According to DFT (r2SCAN), NdIr2B2 (Fddd, #70) (remark: 4f moments left out) has a magnetization M of 0.00 μB per atom.